Simulation summary

Formula; System; Functional; Remark; Increase in resistance-area product over the clean boundary [fΩ m²]; Specific resistance [fΩ m²]; Mean probability of electron backscattering at the interface [%]; Landauer conductance divided by cross-sectional area [×10¹⁵ S/m²]
Ag substituting for Al at the (101)[010] symmetric tilt grain boundary in θ-CuAl2; 4.34 solute atoms per nm²; r²SCAN + Landauer transport; "this method missed its lab check on pure metals' clean boundaries; a lower structure of the clean boundary exists; may not be converged"; 0.009; 0.678; 39.8; 0.5878
carbon at a coherent Σ3 (111)[1-10] twin boundary in face-centered cubic copper; interstitial, 3.01 solute atoms per nm²; r²SCAN + Landauer transport; "this method missed its lab check on pure metals' clean boundaries; the solute hardly binds there; the solute's site lies off the boundary plane"; 0.361; 0.388; 30.2; 0.7782
hcp Ru (11-24)[1-100] symmetrical tilt grain boundary containing Ti; substituting for Ru, 3.1 solute atoms per nm²; PBEsol + Landauer transport; "the same calculation in r2SCAN missed its lab check on pure metals' clean boundaries; may not be converged"; -0.052; 0.689; 54.7; 0.7936
S substituting for Al at the Σ5 (210)[001] symmetric tilt grain boundary in CsCl-type RuAl; 2.51 solute atoms per nm²; PBEsol + Landauer transport; "the same calculation in r2SCAN missed its lab check on pure metals' clean boundaries; may not be converged"; 0.66; 2.36; 76.0; 0.3220